* Ga2NAs in Pmc2_1, neutral As on the Ga site (As_Ga) (site 2 of 2), 32-atom simulation cell, with respect to the elemental phases: r²SCAN formation energy 1.94 eV
* MgCdSSe in Pm, neutral Cd-site vacancy (V_Cd) (next to 1 S and 3 Se), 32-atom simulation cell, with respect to the elemental phases: MACE-MPA-0+D3(BJ) (machine-learned potential) formation energy 2.51 eV
* CdHgZnSe3 in P1, neutral Cd-on-Hg antisite (site 1 of 2), 24-atom cell, from the pure elements: r²SCAN (remark: doubtful: it includes the strain energy of another functional's geometry) formation energy -1.07 eV
* TaPtSSe3 in P3m1, neutral Se-on-S antisite, 24-atom cell, from the pure elements: OFR2 (remark: doubtful: it includes the strain energy of another functional's geometry) formation energy 0.35 eV
* Na4NpO5 in I4/m, neutral O-site vacancy (V_O) (6-fold site), 30-atom simulation cell, with respect to the elemental phases: MACE-MPA-0 (machine-learned potential) formation energy 5.05 eV
* Cd3ZnO4 in Cmmm, neutral Cd-site vacancy (V_Cd) (site 2 of 2), 32-atom simulation cell, with respect to the elemental phases: MACE-MPA-0 (machine-learned potential) formation energy 2.80 eV
* CsRb2MgBr5 in Immm, neutral Rb-on-Cs antisite, 36-atom cell, from the pure elements: optB88-vdW (remark: doubtful: it includes the strain energy of another functional's geometry) formation energy 0.39 eV
* Na3Ba3SbBi2 in P31m, neutral O interstitial defect (O_i), 27-atom simulation cell, with respect to the elemental phases: MACE-MPA-0+D3(BJ) (machine-learned potential) formation energy -2.94 eV